CuAu-I ordered InGaAs2 (space group P-4m2), Be on Ga's site next to a vacancy of As, In and Ga in alternate (001) planes (the real alloy is mostly random), charge +2, Cs symmetry, local vibrational mode: the 3rd highest of 3 | r2SCAN | fraction of the mode's kinetic energy localized on the defect's Be atom 0.92 | mode kinetic energy fraction on As at 2.21 Å from the defect's Be 0.03 | angle between the c axis and the displacement of the defect Be atom 51 °